{"formula": "S monomer on W(211)", "xc": "transition-state theory on PBEsol", "remark": "the same calculation in r2SCAN+rVV10 missed its lab check on barriers", "hop frequency per pathway in the second easiest direction at 25 °C [s⁻¹]": 4.2e+06, "hop frequency per pathway in the second easiest direction at 100 °C [s⁻¹]": 7.8e+07, "hop frequency per pathway in the second easiest direction at 250 °C [s⁻¹]": 2.2e+09, "hop frequency per pathway in the second easiest direction at 400 °C [s⁻¹]": 1.4e+10}
{"formula": "single Al adatom on Si(100)-(2×1), with one OH and one H on each dimer, and every OH on the same side of the row", "xc": "transition-state theory on r2SCAN+rVV10", "remark": "this method missed its lab check on barriers; the adatom is only metastable, as it can react with the surface; may depend on the cell and k-mesh", "hop frequency per pathway in the second easiest direction at 25 °C [s⁻¹]": 0.69, "hop frequency per pathway in the second easiest direction at 100 °C [s⁻¹]": 310, "hop frequency per pathway in the second easiest direction at 250 °C [s⁻¹]": 330000, "hop frequency per pathway in the second easiest direction at 400 °C [s⁻¹]": 1.6e+07}
{"formula": "single aluminum atom supported on bare m-HfO2(-111)", "xc": "transition-state theory on rev-vdW-DF2 with r2SCAN+rVV10's prefactor", "remark": "the same calculation in r2SCAN+rVV10 missed its lab check on barriers", "hop frequency per pathway in the second easiest direction at 25 °C [s⁻¹]": 0.00030, "hop frequency per pathway in the second easiest direction at 100 °C [s⁻¹]": 0.63, "hop frequency per pathway in the second easiest direction at 250 °C [s⁻¹]": 4000, "hop frequency per pathway in the second easiest direction at 400 °C [s⁻¹]": 520000}
{"formula": "isolated Na adatom on siloxane-terminated α-quartz SiO2(0001)", "xc": "transition-state theory on PBEsol", "remark": "the same calculation in r2SCAN+rVV10 missed its lab check on barriers; the search for paths was incomplete; a saddle lies slightly off the traced path; the prefactor is assumed, and may be tenfold off", "hop frequency per pathway in the second easiest direction at 25 °C [s⁻¹]": 1.5e+10, "hop frequency per pathway in the second easiest direction at 100 °C [s⁻¹]": 6.5e+10, "hop frequency per pathway in the second easiest direction at 250 °C [s⁻¹]": 3.6e+11}
{"formula": "single zinc adatom on the clean (100) surface of germanium with a p(2×2) buckled-dimer reconstruction", "xc": "transition-state theory on HSE06//r2SCAN+rVV10 with r2SCAN+rVV10's prefactor", "remark": "the same calculation in r2SCAN+rVV10 missed its lab check on barriers", "hop frequency per pathway in the second easiest direction at 25 °C [s⁻¹]": 440, "hop frequency per pathway in the second easiest direction at 100 °C [s⁻¹]": 60000, "hop frequency per pathway in the second easiest direction at 250 °C [s⁻¹]": 1.6e+07, "hop frequency per pathway in the second easiest direction at 400 °C [s⁻¹]": 3.6e+08}
{"formula": "a single S adatom on bare InP(110)", "xc": "transition-state theory on PBEsol with r2SCAN+rVV10's prefactor", "remark": "the same calculation in r2SCAN+rVV10 missed its lab check on barriers; probably depends on the cell's size", "hop frequency per pathway in the second easiest direction at 25 °C [s⁻¹]": 0.13, "hop frequency per pathway in the second easiest direction at 100 °C [s⁻¹]": 68, "hop frequency per pathway in the second easiest direction at 250 °C [s⁻¹]": 84000, "hop frequency per pathway in the second easiest direction at 400 °C [s⁻¹]": 4.4e+06}
{"formula": "a single Ga adatom on bare NiSi(010), in the setting Pnma, whose b is the shortest axis", "xc": "transition-state theory on r2SCAN+rVV10", "remark": "this method missed its lab check on barriers; probably depends on the cell's size; the thin slab distorts; the surface is metastable, as it has a lower form", "hop frequency per pathway in the second easiest direction at 25 °C [s⁻¹]": 1.6e-05, "hop frequency per pathway in the second easiest direction at 100 °C [s⁻¹]": 0.055, "hop frequency per pathway in the second easiest direction at 250 °C [s⁻¹]": 590, "hop frequency per pathway in the second easiest direction at 400 °C [s⁻¹]": 100000}
{"formula": "single Bi adatom on clean NiAl(110)", "xc": "transition-state theory on rev-vdW-DF2 with r2SCAN+rVV10's prefactor", "remark": "the same calculation in r2SCAN+rVV10 missed its lab check on barriers", "hop frequency per pathway in the second easiest direction at 25 °C [s⁻¹]": 1600, "hop frequency per pathway in the second easiest direction at 100 °C [s⁻¹]": 96000, "hop frequency per pathway in the second easiest direction at 250 °C [s⁻¹]": 1e+07, "hop frequency per pathway in the second easiest direction at 400 °C [s⁻¹]": 1.4e+08}
{"formula": "single Zn adatom on clean GaAs(110)", "xc": "transition-state theory on PBEsol with r2SCAN+rVV10's prefactor", "remark": "the same calculation in r2SCAN+rVV10 missed its lab check on barriers", "hop frequency per pathway in the second easiest direction at 25 °C [s⁻¹]": 0.90, "hop frequency per pathway in the second easiest direction at 100 °C [s⁻¹]": 460, "hop frequency per pathway in the second easiest direction at 250 °C [s⁻¹]": 560000, "hop frequency per pathway in the second easiest direction at 400 °C [s⁻¹]": 2.9e+07}
{"formula": "Hf monomer on Rh(110)", "xc": "transition-state theory on PBEsol", "remark": "the same calculation in r2SCAN+rVV10 missed its lab check on barriers; the adatom is metastable, as it's lower once it enters or rearranges the surface", "hop frequency per pathway in the second easiest direction at 25 °C [s⁻¹]": 2.2e-19, "hop frequency per pathway in the second easiest direction at 100 °C [s⁻¹]": 3.4e-13, "hop frequency per pathway in the second easiest direction at 250 °C [s⁻¹]": 3.7e-06, "hop frequency per pathway in the second easiest direction at 400 °C [s⁻¹]": 0.030}
{"formula": "single Au adatom on clean InAs(110)", "xc": "transition-state theory on r2SCAN+rVV10", "remark": "this method missed its lab check on barriers; the adatom is metastable, as it's lower once it enters or rearranges the surface; a lower route may have been missed; the saddle lies beneath the surface; the program warned about an electronic state; the prefactor is assumed, and may be tenfold off", "hop frequency per pathway in the second easiest direction at 25 °C [s⁻¹]": 0.0022, "hop frequency per pathway in the second easiest direction at 100 °C [s⁻¹]": 2.0, "hop frequency per pathway in the second easiest direction at 250 °C [s⁻¹]": 4800, "hop frequency per pathway in the second easiest direction at 400 °C [s⁻¹]": 350000}
{"formula": "Sb monomer on Ru(10-10)", "xc": "transition-state theory on PBEsol", "remark": "the same calculation in r2SCAN+rVV10 missed its lab check on barriers", "hop frequency per pathway in the second easiest direction at 25 °C [s⁻¹]": 6.1e-09, "hop frequency per pathway in the second easiest direction at 100 °C [s⁻¹]": 8.1e-05, "hop frequency per pathway in the second easiest direction at 250 °C [s⁻¹]": 4.1, "hop frequency per pathway in the second easiest direction at 400 °C [s⁻¹]": 1600}